DFT results

When TiO2 (anatase, I41/amd) is measured, the electron affinity is 3.9 eV. We ran DFT-PBEsol on the (110) surface of anatase TiO2 in I41/amd (6.7 Å film) and found that its E_vac − E_CBM is 4.33 eV. We ran DFT (LDA) on Sn2Pt2S2SbSe5 in Cm (close pair) and found that its DOS near EF (about ±0.4 eV) is 0.365 states/eV per atom. We ran DFT-PBE on Cs2TeSe2 in Cmc21 and found that its average distance from Se to the nearest atom is 2.595 Å. We ran DFT-PBE on a neutral tantalum-site vacancy in TaNb2N3 in No. 187 (simulation box of 24 atoms) and found that its DOS near EF (about ±0.4 eV) is 0.273 states/eV per atom. When HfTiSi2(010) surface in No. 26 (film thickness 15.3 Å) is calculated with DFT-PBE (remark: doubtful: it includes the strain energy of another functional's geometry), the surface energy per unit area is 2.42 J m⁻². When YScInN3(11-20) surface in No. 156 (film thickness 5.0 Å) is calculated with revPBE (remark: doubtful: it includes the strain energy of another functional's geometry), the surface energy per unit area is 2.09 J m⁻². We ran r2SCAN+rVV10 on Hf4CN2 in No. 119 and found that its DOS near EF (about ±0.4 eV) is 0.471 states/eV per atom. When AgCoAl(110) surface in No. 107 (film thickness 12.2 Å) is calculated with DFT-PBE, the work function φ is 4.42 eV.